[DFT (r2SCAN)] SrZn2Ag in P4/mmm, (110) surface, 7.3 Å film: γ_surf = 0.43 J m⁻²
[DFT-PBE] PbSiGe2 in Cm, (010) surface, 10.5 Å film: γ_surf = 0.65 J m⁻²
[DFT (r2SCAN)] intermetallic Sc2Ni2Sn (100) in P4/mbm, 3.5 Å thick film (remark: doubtful: it includes the strain energy of another functional's geometry): γ_surf = 1.57 J m⁻²
[DFT-PBE] AsGaInSb (11-20) in P3m1, 4.4 Å thick film: γ_surf = 0.33 J m⁻²
[EAM (force field)] W4Mo in C2/m, (100) surface, 19.3 Å film: γ_surf = 3.10 J m⁻²
[DFT-PBE] AsGa2In3Sb4 (11-20) in R3m, 9.0 Å thick film: γ_surf = 0.36 J m⁻²
[PBE+D3(BJ)] Cd2HgS2Se (11-20) in P3m1, 8.4 Å thick film (remark: doubtful: it includes the strain energy of another functional's geometry): γ_surf = 0.44 J m⁻²
[DFT-PBE] Ni2AlAs (nickel aluminum arsenide) in Pmn21, (100) surface plane, 3.5 Å thick film: γ_surf = 1.33 J m⁻²